DFT results

CdTc$_{2}$O$_{8}$ (space group P$\bar{3}$m1, #164) was studied in r2SCAN+rVV10, where its ab-plane effective electron mass equals 8.3 m_0 and its electron effective mass m$_{e}$* along the c direction equals 3.1 m_0. Within r2SCAN+U, BaMn$_{3}$(CO$_{3}$)$_{4}$ (space group R32, #155) is found to have an ab-plane effective electron mass of 1.6 m_0 and an electron effective mass m$_{e}$* along the c direction of 4.1 m_0.